Computed values

formula & space group & system & functional & remark & result \\
\hline
cubic InZn$_3$ & Pm$\bar{3}$m, No. 221 & - & DFT (LDA) & without LO-TO splitting & highest zone-center phonon frequency 190 cm⁻¹ \\
K2TaVO6 & Amm2 & -2.25% biaxial strain in the (001) plane & DFT (PBEsol) & doubtful & hole mass (harmonic mean over directions) 1.439 m_e; energy relative to the unstrained cell 12.81 meV/atom \\
hexagonal AlGeNTi & P$\bar{6}$m2, No. 187 & under 6 GPa pressure & DFT (LDA) & - & density of states within about 0.2 eV of the Fermi level 0.269 states/eV per atom \\
TiSiO4 & C2 & +1% biaxial strain in the (001) plane & DFT (PBE) & doubtful & mean electron effective mass 6.83 electron masses \\
hexagonal MoSe$_4$Sn & P$\bar{6}$m2, No. 187 & - & r2SCAN+rVV10 & - & calculated band gap 0.0 eV \\
orthorhombic Cd$_3$SeTe$_2$ & Imm2, No. 44 & - & MACE-MPA-0 (machine-learned potential) & - & volume 34 Å³ per atom \\
orthorhombic AlAs$_2$Ga$_6$InSb$_6$ & Imm2, No. 44 & - & DFT (r2SCAN) & - & volume 28 Å³ per atom \\
monoclinic AlC$_4$GaMn$_4$ & C2/m, No. 12 & cell parameters taken from Mn$_4$GaAlB$_4$ & WC & - & net magnetic moment 0.6 μB per atom \\